Simulation summary

Calculations on monoclinic Cs10Ge4MoS16 (Cm, #8) with r2SCAN yield a ΔE_f of -1.14 eV/atom. With r²SCAN+rVV10, we obtain for rhombohedral KPbP (R3m, #160) (without spin polarization) a ΔE_f of -0.38 eV/atom. With r2SCAN, we obtain for orthorhombic AuAlSi2 (Cmc2_1, #36) a ΔE_f of -0.15 eV/atom. With r²SCAN+rVV10, we obtain for orthorhombic LiBiCdGeTe4 (Pmmm, #47) a ΔE_f of -0.35 eV/atom.